| crystal | space group | case | experiment | method | result |
|---|---|---|---|---|---|
| monoclinic BiAlAg2O4 | #10 | - | - | HSE06 | computed direct band gap 2.691 eV |
| triclinic C7H16F3NO3S | #2 | external pressure of 0.5 GPa | - | r2SCAN+rVV10 | computed direct band gap 6.815 eV |
| orthorhombic NaAs3O4I2 | #38 | external pressure of 2 GPa | - | r2SCAN | computed direct band gap 1.328 eV |
| BaTi2O5 | Pnma | +1.6% uniaxial strain along [010], other dimensions held | - | B1WC | computed direct band gap 4.459 eV |
| monoclinic C24H14N2O2Se2 | #14 | - | - | HSEsol | computed direct band gap 1.599 eV |
| orthorhombic Al5As3Se3 | #25 | external pressure of 1.5 GPa | - | HSE06 | computed direct band gap 2.040 eV; hole effective mass (harmonic mean over directions) 0.904 m_e |
| monoclinic BiScNa2Se2S2 | #10 | (001) in-plane biaxial strain of +1.5%, no out-of-plane cell relaxation | - | LC-ωPBE | computed direct band gap 6.991 eV; optical transition energy (median) 10.03 eV |
| CsCl-type CsBr | - | -0.8% biaxial strain parallel to (110) | unstrained CsBr (CsCl type, Pm-3m): band gap 7.3 eV (mostly low-temperature values) | evGW0@r2SCAN | computed direct band gap 7.320 eV |
| trigonal Al6Te2Se3S | #156 | (0001) in-plane biaxial strain of +2%, no out-of-plane cell relaxation | - | HSEsol | computed direct band gap 2.073 eV |
| cubic MoSnCu6S8 | #216 | - | - | GLLB-SC | computed direct band gap 1.705 eV |
| triclinic C32H34N2O2S2 | #2 | external pressure of 1.5 GPa | - | DD-PBE0 | computed direct band gap 2.282 eV |
| rhombohedral CIn4Cl6O | #160 | external pressure of 1 GPa | - | rVV10 | computed direct band gap 1.335 eV |